First-principles data

r²SCAN gives the (001) surface of Ru4Ni3 in C2/m (7.6 Å film) an average nearest-neighbor distance ⟨d_NN⟩ of 2.513 angstrom, a slab thickness between the outermost nuclei of 6.407 angstrom and a min. internuclear distance of 2.507 angstrom.
HSE06+D3 predicts that a sheet of ScPS4 in P-1 (2 layers) has an average nearest-neighbor distance ⟨d_NN⟩ of 2.111 angstrom, a thickness t measured between outermost atomic centres of 11.75 angstrom and an average spacing between adjacent layers of 6.869 angstrom.